First-principles data

With DFT-r2SCAN, we obtain for monoclinic GaAlO₃ (space group C2/m) a slope of Eg(T) at T = 300 K of -0.69 meV/K, a ΔEg(ZPR) of -648 meV, a total bandgap shift (zero-point + thermal) at 300 K of -745 meV, a band gap shift ΔEg at 300 K relative to 0 K of -97 meV and a Tr(ε∞)/3 of 3.30. Calculations on barium platinum sulfide (Ba₆PtS₅) (space group C2/m) (at a temperature of 600 K) with r²SCAN+rVV10 yield a wavenumber below which vibrational modes carry 50% of the heat current of 30 cm^-1 and a wavenumber below which vibrational modes carry 90% of the heat current of 91 cm^-1. Calculations on calcium tantalum nitride (Ca₄TaN₄) (space group P-1) with DFT-r2SCAN (remark: may be too low, without LO-TO splitting) yield a maximum phonon frequency of 796 cm^-1. With DFT-r2SCAN, we obtain for aluminum silicide (Al₈Si) (space group I4/mmm) a median phonon energy weighted by contribution to the resistivity at 77 K of 19 meV.